formula & symmetry & system & functional & remark & result \\
\hline
SrZn$_2$As$_2$ & P4/nmm, #129 & - & DFT (PBE) & doubtful: it includes the strain energy of another functional's geometry & formation energy per atom -0.47 eV per atom \\
LiAuO2 & C2/c & - & SevenNet-0 (machine-learned potential) & - & V/N 13.7 Å³ per atom \\
Ba2HfPbO6 & P4/mmm & - & DFT (PBE) & - & formation energy per atom -2.53 eV per atom \\
Sr$_2$TiSnO$_6$ & I4/m, #87 & - & CHGNet 0.3.0+D3(BJ) (machine-learned potential) & - & V/N 12.7 Å³ per atom \\
Al$_2$NP & P3m1, #156 & under biaxial strain of -1.5% in the (10$\bar{1}$0) plane & r2SCAN meta-GGA & - & V/N 14.7 Å³ per atom \\
ZrVS$_3$Se & P3m1, #156 & - & DFT-LDA & - & net magnetic moment μ 0.16 μB/atom \\
AgBiO$_2$ & P2$_1$/m, #11 & - & SevenNet-l3i5+D3(BJ) (machine-learned potential) & - & V/N 17.9 Å³ per atom \\
GaAl$_2$P$_2$N & P3m1, #156 & - & MACE-MPA-0 (machine-learned potential) & - & Hill-averaged shear modulus G$_H$ 45.55 GPa; E$_{VRH}$ 118.8 GPa; C11 151.5 GPa; C12 64.31 GPa; C13 66.51 GPa; C33 227.4 GPa \\
KH$_2$PO$_3$S & Cm, #8 & under biaxial strain of -0.5% in the (010) plane & DFT-LDA & - & electron band mass 0.44 m_e \\
Ge5HfN8 & Pm & - & mBJ & - & electron band mass 0.32 m_e \\
MgCd$_2$ZnS$_4$ & P3m1, #156 & -3.6% [11$\bar{2}$0] uniaxial strain, lateral dimensions fixed & DFT (PBE) & - & E$_{strain}$ 8.169 meV atom⁻¹; applied uniaxial stress (σ > 0 for tension) -3.064 GPa \\
LaRh3B & Pm-3m & +2.25% uniaxial strain along [001], other dimensions held & revPBE & - & density of states N(E) averaged over approximately E$_F$ ± 0.2 eV 0.801 states/eV per atom; E$_{strain}$ 6.396 meV atom⁻¹; applied uniaxial stress (σ > 0 for tension) 5.481 GPa \\
C14 Laves phase TiFe2 & P63/mmc & +2.4% uniaxial strain along [0001] & SevenNet-l3i5 (machine-learned potential) & - & E$_{strain}$ 2.860 meV atom⁻¹; applied uniaxial stress (σ > 0 for tension) 3.077 GPa \\
SrMg$_2$N$_2$ & P4mm, #99 & uniaxial strain ε = -1.5% along [100] & B3LYP & - & theoretical E$_g$ (direct) 2.897 eV \\
Sn$_6$SSe$_3$Te$_2$ & P3m1, #156 & - & MACE-MPA-0 (machine-learned potential) & - & formation energy per atom -0.38 eV per atom \\
SnGeSi$_2$O$_8$ & P2/m, #10 & - & SevenNet-0 (machine-learned potential) & - & V/N 9.6 Å³ per atom \\